Simulation summary

Formula  Symmetry  Case  Functional  Remark  Result
the reaction HCl* → Cl* + H* on Ru/Si-terminated CsCl-type RuSi(110) precovered with 6.2 P per nm²  -  0.97 nm² cell  optB88-vdW//rev-vdW-DF2  the same calculation in rev-vdW-DF2 missed its lab check on clean surfaces' barriers; it binds differently on the clean surface  transition-state energy relative to that on the clean surface, both referenced to the gas phase 0.11 eV
beta-Si3N4  P63/m  C on N's site, 2c (on the threefold axis) N site, charge +1, C relaxed off the site  hybrid DFT (HSE06)  -  d(C–N) for the nearest N atom among the neighbours of C and of its original site 1.68 Å; C–N stretching force constant for the nearest N among the neighbors of C and of its initial site 2.7 eV/Å²; interatomic distance from C to each of its 3 nearest Si among the neighbours of C and of its original site 1.90 Å; C–Si bond-stretching force constant k (3 closest Si among the neighbours of C and of its original site) 10.7 eV/Å²
α-quartz GeO2  #152  O-vacancy-assisted migration of O-site C, path: the lowest for long-range travel along one line, charge -2  DFT-PBEsol  a rival form or path lies close; not checked against measurements  lowest eigenvalue of the saddle-point elastic dipole tensor relative to the orientation-averaged ground state (positive for lattice expansion) -7.8 eV; middle eigenvalue of ΔP = P_saddle − ⟨P_ground state⟩, with ⟨ ⟩ the average over orientations (positive for lattice expansion) 4.7 eV; max. principal value of the migration dipole tensor, transition state minus orientational average of the ground state (> 0 for expansion) 9.4 eV
rocksalt PbSe  -  Pt dopant on a Pb site  r2SCAN+rVV10 with HSE06 band edges  a lower state may be missing; this method missed its lab check on levels  E_ZPL (electron capture, initial charge +2) 0.47 eV; lattice relaxation energy for electron capture by the +2 charge state 0.27 eV; mean phonon energy ħω for electron capture at q = +2 10 meV; Huang–Rhys factor S (lower bound, electron capture, q = +2) 26.8; classical activation energy for non-radiative electron capture by a centre of charge +2 0.04 eV
diffusion of the O self-interstitial along the (01-12) twin boundary in corundum Al2O3  -  charge state q = -2  DD-PBE0  the same calculation in r2SCAN missed its lab check; no finite-size charge correction  [2-1-10] migration barrier 1.08 eV; [01-1-1] migration barrier 0.47 eV; lowest-direction migration energy relative to bulk -0.04 eV
low-quartz SiO2(0001), bare, siloxane-terminated  -  C atom (bonded to 3 H and C; one of 2 alike) of intact adsorbed AlMe2(OiPr), at a coverage of 0.70/nm²  PBEsol ΔSCF on r2SCAN+rVV10 geometries  not checked against measurements  C 1s XPS chemical shift vs. C bonded to 3 H and one C in gaseous Me2Al(OiPr) 0.21 eV
otherwise H-covered Si(001)-2×1  -  band of the O-H stretch of OH bonded to Si (one mode per cell) at the reacting site after the step H2O(g) → OH* + H* (at the two atoms of one dimer (bare Si and bare Ge)), 2.4 nm² cell  DFT-PBEsol  not checked against measurements; the product may have lower forms  integrated IR absorption intensity per cell, polarised along the surface normal 6.8 km/mol
the product complex of the gas-phase silylation Ir(acac)3 + SiH4 → Ir(SiH3)(acac)2 + Hacac  -  singlet; Hacac: acetylacetone (enol), acac: acetylacetonate  PW6B95-D3(BJ)//ωB97X-D3(BJ)  not checked against measurements  relative enthalpy ΔH at 298 K (isolated reactants taken as zero) -26.6 kJ/mol
S-adsorbed Mo(211) (θ = 12.4 S/nm², initially adsorbate-free surface)  -  removal of one surface atom as Mo(g), 0.97 nm² surface cell  rev-vdW-DF2//r2SCAN+rVV10  not checked against measurements; a rebuilt layer, which a real surface needn't reach; an upper bound; r2SCAN+rVV10's magnetism here may be an artefact  energy cost of removal at the easiest site found, with any ligands abstracted from the surface 6.98 eV
amorphous indium gallium zinc oxide with an atomic ratio of In:Ga:Zn = 1:2:1  -  In atom (with a share of the trapped electrons; neighbours O at 2.17, 2.26, 2.27 and 2.43 Å; nearest metal Zn at 2.80 Å; 1.64 Å from the defect) at an O vacancy (charge 0; the missing O was bonded to 1 In and 2 Zn; nearest metals Zn at 1.6 Å, In at 1.6 Å, Zn at 1.9 Å, Ga at 3.4 Å and Ga at 3.6 Å)  DFT (r2SCAN)  a learned potential made the glass  gain ΔNs in sphere-integrated s-state occupation, referenced to the same atom in the defect-free system 0.15
additional zirconium atom in the amorphous HfO2 matrix  -  q = +1, midgap Fermi level, mean over the most stable site in each supercell  PBEsol on r2SCAN geometries  not checked against measurements; a learned potential made the glass; charge or spin leaves the guest in some cells; this method may prefer other sites  E_sol (ref. bulk Zr) -0.67 eV; solution energy relative to a free Zr atom -7.46 eV
H2O on the Si-terminated (10-12) surface of TaSi2 precovered with 11.8 O/nm²  -  surface cell area 1.53 nm²  RPBE//rev-vdW-DF2  the same calculation in rev-vdW-DF2 missed its lab check on clean surfaces; the surface itself rearranges; the layer rearranges into a lower form than its reference  E_ads (negative if bound) -0.52 eV; ΔΔE_ads vs. clean surface (positive = weaker binding) -0.46 eV
a Si dangling bond (backed by two Si and one O) with added H near the interface of HfSiO4 on Si(001)  -  0.6 Å into the Si from interface 2, the lower (001) face of Si against HfSiO4  DFT (r2SCAN)  one site in one model; a lower structure may be missing; the same calculation in HSE06 missed its lab check  energy released on trapping interstitial hydrogen from 7.9 Å inside the silicon (positive if bound, Fermi energy at the silicon valence band top) 2.14 eV; energy required to move the bound H to an interstitial site 7.9 Å into the Si when the Fermi level lies at mid-gap of Si 2.61 eV; energy gained on trapping H from an interstitial site 7.9 Å deep in the Si with EF at the bottom of the Si conduction band 2.59 eV
reaction O3* → O2* + O* on Rh(111) precovered with 1.3 hfac per nm²  -  1.57 nm² cell, hfac: hexafluoroacetylacetonate  harmonic transition-state theory on r2SCAN+rVV10//rev-vdW-DF2  the same calculation in rev-vdW-DF2 missed its lab check on clean surfaces' barriers; no saddle, as the path falls straight to the products; the slab's lower magnetic state isn't used; may be too fast, as any rise to the separated fragments isn't counted; a reactant or product has no intact minimum  log10 of the backward rate constant in site⁻¹ s⁻¹ at 300 °C and unit coverages -9.1
P21/c monoclinic phase of Hf0.5Zr0.5O2 with Sr dopants at 3.12% of cation sites and charge-neutralizing O vacancies at 1.56% of sites  -  film constrained in plane to the (111) net of the polar phase, biaxially strained by 0%, own lowest-energy orientation, alloy modeled by one Zr16Hf15SrO63 SQS  HSE06 on r2SCAN+rVV10 geometries  not checked against measurements; the monoclinic phase is strongly distorted  relative energy with respect to the ferroelectric Pca2_1 film 21.1 meV per formula unit
substitution of C3H6NO2⁻ for H2O in aqueous [Ce(H2O)8]³⁺ to form [Ce(C3H6NO2)(H2O)7]²⁺  -  ligand, in any protonation state: L-alaninate  ωB97M-V/C-PCM//B3LYP-D4 with no outer waters  the same calculation in ωB97M-V/SMD missed its lab check  log₁₀ K_bind (25 °C) 19.5
exchange reaction GeH(CH2CH3)3(g) + Zn(C2H5)2(g) → Ge(CH2CH3)4(g) + ZnH(C2H5)(g)  -  -  transition-state theory with Eckart tunneling on ωB97M-V//ωB97X-D3(BJ)  not checked against measurements  log₁₀ of the rate coefficient in cm³ molecule⁻¹ s⁻¹ at 100 °C in the high-pressure limit -35.9; log₁₀ of the rate coefficient in cm³ molecule⁻¹ s⁻¹ at 200 °C in the high-pressure limit -31.8; log₁₀ of the rate coefficient in cm³ molecule⁻¹ s⁻¹ at 300 °C in the high-pressure limit -29.0; log₁₀ of the rate coefficient in cm³ molecule⁻¹ s⁻¹ at 400 °C in the high-pressure limit -27.1
zinc blende GaN co-doped with 4.17% Sr and 4.17% Si on the cation sites  -  fully relaxed Ga44Sr2Si2N48 supercell, one special quasi-random structure  r2SCAN+rVV10  the same calculation in HSE06 missed its lab check  theoretical band gap Eg (counting any defect levels) 1.39 eV
(Ge2O)≡Sb in place of (Ge2O)≡Ge• near the Al2O3/Ge(001) interface  -  0.8 Å deep in Ge, interface 1, top Al2O3/Ge(001) interface  HISS  one site in one model; one charge is only metastable; the same calculation in HSE06 missed its lab check  Et − Ev (-1/-2), Ge 0.98 eV
monoclinic ZrO2  -  Cr dopant on a Zr site, charge 0, spin 1, about C1 symmetry, nucleus: Zr with 7 O at 2.04 to 2.28 Å, 3.1 Å from the atom with the most spin  PBEsol on HSE06 geometries  not checked against measurements  ⁹¹Zr quadrupole coupling constant CQ -25.4 MHz
H interstitial near the interface of a-SiO2 and the (-201) face of β-phase Ga2O3  -  depth of 1.5 Å in amorphous SiO2 from interface 2, 1 O neighbor(s) in charge state +1, 1 Ga neighbor(s) in charge state -1  hybrid DFT (HSE06)  one site in one model  net spin magnetic moment in charge state +1 0.00 μB; H–O bond length, the shortest bond of the H atom, in charge state +1 0.965 Å; IAO charge of the H atom, charge state +1 0.43 e
a-InGaO (In:Ga = 3:1)  -  O atom (bonded to 3 In and 1 Ga at 1.96 to 2.44 Å), defect-free, melt-quenched sample 7  r2SCAN with semicore states  such values missed their lab check; a learned potential made the glass  ¹⁷O quadrupolar coupling constant C_Q -3.21 MHz
amorphous InGaZnO4 with 6.9 OH per nm²  -  band of the Ga-O stretch of O bonded to Ga and Mo (mixed with the symmetric Mo-O stretch of O bonded to Ga and Mo; the lower in wavenumber of 2 such; one mode per cell) at the reacting site after the step O-H* + O-MoO2Cl* → (O)2MoO2* + HCl (earlier: MoO2Cl2 binds at O-H and loses Cl as HCl), 1.2 nm² cell  r2SCAN+rVV10  one small patch, and a learned potential made the glass; the product may have lower forms  average length of the bonds undergoing the stretching vibration 1.869 Å; axial component of the bond's Cartesian interatomic force constant 10.0 eV/Å²; contrib. of named motion to band 74 %
MgO  Fm-3m  B on Mg's site next to Ti on Mg's site, charge +1, spin 1, about C1 symmetry, nucleus: Mg with 5 O at 2.01 to 2.10 Å, 3.05 Å from the atom with the most spin  DD-PBE0 on HSE06 geometries  the isotropic part lacks core polarization  isotropic hyperfine constant a(²⁵Mg) -0.36 MHz; anisotropic ²⁵Mg hyperfine coupling constant b (A∥ = a + 2b) -0.27 MHz
Ti5Si3  #193  Sb dopant on a Ti site, lowest-energy inequivalent site  optB86b-vdW on r2SCAN geometries  not checked against measurements  heat of solution of antimony (references: bulk Sb and bulk Ti) 2.63 eV
clean aluminum (111) surface  -  ordered monolayer of the alcohol C8H18O (R-OH → RO* + ½ H2, R = octyl), 3.63 molecules per square nanometre, with 1 in the computational cell  BEEF-vdW on rev-vdW-DF2 geometries  this kind of calculation missed its lab check; such changes were mostly too negative; a thicker slab binds a little more weakly  WF shift vs. uncoated substrate -1.36 eV
gas-phase ligand exchange Ti(N(CH3)2)2Cl2 + AlH3 → TiH(N(CH3)2)2Cl + AlH2Cl  -  -  ωB97M-V on a saddle from the learned potential OrbMol-v2  not checked against measurements; DFT didn't confirm this saddle  relative electronic energy of the singlet TS for step 1 of 2 (separated reactants taken as zero) -71.5 kJ/mol
interstitial H in amorphous In-Ga-O with an In/Ga atomic ratio of 1/1  -  EF at the CBM, referenced to ½H2  HSE06 (relaxed in HSE06)  a learned potential made the glass; the activation energy is too high, to judge by measurements  standard deviation over samples of the lowest formation energy plus long-range migration barrier, charge +1 0.13 eV
rutile TiO2  -  Ag dopant on a Ti site, charge 0, spin 1/2, about D2h symmetry, nucleus: Ti with 6 O at 1.90 to 2.01 Å, 3.6 Å from the atom with the most spin, mean of 4 alike  r2SCAN on HSE06 geometries  not checked against measurements; this charge is never the stable one  ⁴⁷Ti quadrupolar coupling constant -24.6 MHz
interstitial carbon near the 4H-SiC(0001)/Al2O3 interface  -  4.0 Å into the amorphous Al2O3 from interface 2, the C face, (000-1), of 4H-SiC against Al2O3, bonded to 1 Al + 2 O at charge +2, bonded to 5 Al at charge -4  TASK  one site in one model; includes a wider rearrangement of the stack; the defect moves or rebonds away from this site; not converged with the cell's size; its depth differs with its charge; the same calculation in HSE06 missed its lab check  effective correlation energy U_eff at charge state -3 0.58 eV
additional titanium atom in the amorphous HfAl2O5 matrix  -  q = +3, midgap Fermi level, mean over the most stable site in each supercell  HSE06 on r2SCAN geometries  not checked against measurements; a learned potential made the glass; the glass settled further in some cells  solution energy relative to a free Ti atom -7.89 eV
rutile SnO2  P42/mnm  Al on Sn's site next to Ta on Sn's site, charge +1, spin 1/2, about Cs symmetry, nucleus: O with 1 Al at 1.93 Å and 2 Sn at 2.10 Å, 2.7 Å from the atom with the most spin, mean of 2 alike  r2SCAN on HSE06 geometries  -  CQ(¹⁷O) 5.04 MHz; ∫(ρ↑ − ρ↓) dV over the atom's Voronoi cell 0.075 electrons